{"compound": "clean a-InGaZnO4 slab", "system": "surface Zn atom (bonded to 4 O; 1.7 Å below the adsorbate-free surface's top heavy atom) beside reacted ZnMe2 (split into CH3Zn (on O) and CH3 (on In)), coverage 0.86 per nm²", "method": "PBEsol ΔSCF on r2SCAN+rVV10 geometries", "remark": "its lab check passed, but had no case like this; one small patch, and a learned potential made the glass; other products may be lower", "core-level Zn 2p3/2 binding-energy shift (relative to the substrate's own line) [eV]": 0.42}
{"compound": "hydroxyl-covered wurtzite-type ZnO(0001) bearing 5.6 bridge-bonded OH groups per square nanometer", "system": "surface Zn atom (bonded to 4 O; 1.2 Å below the adsorbate-free surface's top heavy atom; one of 3 alike) beside reacted AlMe2Cl (split into C2H6Al (on O) and Cl (on Zn)), coverage 0.92 per nm²", "method": "HSE06 ΔSCF on r2SCAN+rVV10 geometries", "remark": "its lab check passed, but had no case like this; the slab has an unscreened polarization field; the slab's own field lowers the top's lines by roughly 0.2 eV against the substrate's; other products may be lower", "core-level Zn 2p3/2 binding-energy shift (relative to the substrate's own line) [eV]": 0.54}